First-principles data

compound  system  method  remark  energy change of reaction from isolated reactants to adsorbed products [eV]
O-Ru(cymene)(chd·H)*-decorated amorphous HfO2 (6.7 OH per nm²), made by O-H* + Ru(cymene)(chd) → O-Ru(cymene)(chd·H)*  reaction Ru(cymene)(chd·H)* + H2 → RuH(cymene)(chd·H)* + H* (with that H on an atom that held the fragment), 1.19 nm² cell  HSE06-D3(BJ)//r²SCAN+rVV10  not checked against measurements; a product has no bond to the surface, and might desorb; one patch of a glass that a learned potential made; other bonds change too  -0.74